Computed values

r2SCAN+U gives Cs2TiO3 in Cmcm a total magnetic moment per atom of 0.00 μB per atom.